Simulation summary

Crystal  Space group  Functional  Remark  Na$_2$CO$_3$–Li$_2$CO$_3$ mixing energy (C2/m endmembers as reference) [meV per atom]
monoclinic LiNa$_3$C$_2$O$_6$  No. 8  DFT-PBEsol  doubtful: the cell and its end members may not have kept one structure  24.54